{"formula": "lithium yttrium aluminum sulfide (Li3Y2AlS6)", "sg": "C2/m", "xc": "r2SCAN meta-GGA", "enthalpy of formation [eV/atom]": -1.84}
{"formula": "DyCu4Au", "sg": "F-43m", "xc": "r2SCAN meta-GGA", "DOS(E_F) [per eV per atom]": 0.52}
{"formula": "Cu3(TeO3)2F2", "sg": "C2/m", "xc": "r2SCAN+rVV10 shifted to the HSE06 gap", "long-wavelength index of refraction": 2.01, "high-frequency dielectric constant ε_∞": 4.05, "refractive index at 589 nm": 2.11, "optical birefringence (λ → ∞)": 0.201, "birefringence (λ = 589 nm)": 0.248, "Abbe's number": 12}
{"formula": "Ta2CrMn3 intermetallic", "sg": "R-3m", "xc": "r2SCAN meta-GGA", "NN Cr–Mn separation [Å]": 2.42, "NN Ta–Mn separation [Å]": 2.81}
{"formula": "Ti2AuAl", "sg": "P4/mmm", "xc": "r2SCAN meta-GGA", "enthalpy of formation [eV/atom]": -0.45}
{"formula": "magnesium cobalt oxide (Mg6CoO8)", "sg": "Fm-3m", "xc": "r2SCAN+U", "m_e* [m_e]": 3.70}
{"formula": "RbLiNpBr5", "sg": "C2/c", "xc": "r2SCAN+rVV10 shifted to the HSE06 gap", "n(589 nm) at 7° from c": 1.71, "index of refraction at 589 nm approximately perpendicular to the bc-plane": 1.73, "real part of the refractive index for E ∥ b at 589 nm": 1.75}
{"formula": "W2Fe3Ir4 intermetallic", "sg": "C2/m", "xc": "r2SCAN meta-GGA", "m(W) [μB]": -0.25}
{"formula": "Rb3UI2Br6", "sg": "C2/m", "xc": "r2SCAN+U", "μ_0M [T]": 0.022}
{"formula": "Ni2GeP", "sg": "Pbcm", "xc": "r2SCAN meta-GGA", "colour parameter L*": 81, "a* coordinate in CIELAB color space": -2, "b*": 11, "CIE 1976 a,b chroma": 11}
{"formula": "potassium cerium plutonium sulfide (K3CePu2S6)", "sg": "C2/m", "xc": "r2SCAN+rVV10", "atomic volume [A^3/atom]": 27.2}
{"formula": "barium lead manganese chloride (BaPb2MnCl8)", "sg": "P2/m", "xc": "r2SCAN+U+rVV10", "atomic volume [A^3/atom]": 30.0}